When NbZr2S3Te3 in Cm is calculated with rVV10, the energy of formation is -1.07 eV/atom.

We ran DFT-PBEsol on ordered In₀.₈Al₀.₂P in Imm2, no. 44 and found that its volume is 24.3 Å³/atom.

We ran PET-OMat-S (machine-learned potential) on cubic CdS in F-43m, no. 216 (shear strain of +1.5% between the [110] and [001] directions) and found that its mean lattice thermal conductivity at 300 K is 16.92 W/(m K) and its mean lattice thermal conductivity at 300 K with a single isotope of each element is 17.77 W/(m K). Measurements on unstrained CdS (wurtzite, P63mc) find a thermal conductivity of 0.16 W/(cm K), or 16 W/(m K) (298 K).

We ran DFT-PBEsol on GaSbSSe₃ in P1, no. 1 and found that its density is 4.705 g/cm³, its mean distance to the nearest neighbour is 2.368 Å, its lattice constant a is 5.551 Å, its lattice constant b is 5.651 Å, its lattice constant c is 6.450 Å and its mean distance from the Sb site to its 4 nearest neighbours is 2.493 Å.